Simulation summary

| crystal | space group | case | method | work function [eV] |
|---|---|---|---|---|
| TiPd3 (100) | I4/mmm, no. 139 | 5.8 Å thick layer | DFT (PBEsol) | 4.60 |
| NiCu5 | P-3m1 | (11-20) surface, 7.5 Å film | r2SCAN meta-GGA | 4.41 |